DFT results

Within rev-vdW-DF2, the band of the scissor of SiH2 bonded to Ge and Si (one mode per cell) at the reacting site before the step SiH2* → SiH* + H* (bridging neighbouring atoms of two dimers in one row (Si and Ge)) on otherwise unpassivated Si(001)-2×1 surface (2.4 nm² cell) (remark: not checked against measurements) is found to have an out-of-plane IR intensity per cell of 44 km/mol.
The band of the O-H stretch of OH bonded to Si (2 modes per cell) at the reacting site before the step O-H* + Si(nPr)(OMe)3 → O-Si(nPr)(OMe)2* + MeOH on amorphous SiO2 with 4.1 OH per nm² (1.5 nm² cell) was studied in PBEsol (remark: not checked against measurements; one small patch, and a learned potential made the glass; rough, from few k-points), where its infrared intensity per cell, sum of the two in-plane polarizations equals 150 km/mol.